DFT results

We ran DFT (LDA) on the lanthanum aluminum germanide La<sub>8</sub>Al<sub>2</sub>Ge (C2/m, no. 12) (remark: doubtful: it includes the strain energy of another functional's geometry) and found that its energy of formation is -0.25 eV per atom.
We ran SCAN+rVV10 on Ga-site Sn (site 3 of 3) in ordered In<sub>0.625</sub>Ga<sub>0.375</sub>Sb (P1, no. 1) (1 in 6) (remark: doubtful: it includes the strain energy of another functional's geometry) and found that its substitution energy is 0.61 eV.
We ran DFT-r2SCAN on ordered Hf<sub>0.5</sub>Ti<sub>0.5</sub>NiSi (Cm, no. 8) and found that its volume is 15.0 Å³ per atom.
When a neutral Mg vacancy in MgMoO4 (Cmcm) (36-atom cell) is calculated with DD-r2SCANH, the calculated gap between filled and empty levels is 3.826 eV, the net spin moment of the cell is 2 μB and the largest spin moment on one atom is 0.661 μB.
We ran WC on a (1 0 0)-oriented surface of ScGeO (P4/nmm, no. 129) (5.5 Å film) (remark: doubtful) and found that its density of states within about 0.2 eV of the Fermi level is 0.243 states/eV per atom.
When a (11-20)-oriented surface of RhSrO<sub>6</sub>I (P312, no. 149) (10.4 Å film) is calculated with DFT-HSE06, the surface energy is 1.26 J/m².
We ran HISS on O substituting for N (site 2 of 3) in Nb3CN2 (P-6m2) (1 in 16) and found that its density of states within about 0.4 eV of the Fermi level is 0.280 states/eV per atom.
When bismuth phosphate (Cmcm, no. 63) is calculated with DFT-HSE06, the lattice constant a is 6.998 Å, the lattice constant b is 6.438 Å, the lattice constant c is 7.240 Å, the density is 6.189 g/cm³, the mean distance to the nearest neighbour is 1.671 Å and the shortest distance between two atoms is 1.526 Å. As measured, BiPO4 (P21/m) has a density of 6.323 g/cm³.